1. Sr2CuO2Cl2 (strontium copper oxychloride) [I4/mmm]: HSE06 theoretical Eg^dir 3.54 eV
2. Tl2MnGeCl6 [R-3]: HSE06 theoretical Eg^dir 3.69 eV, bandgap calculated with spin–orbit coupling (SOC) 3.53 eV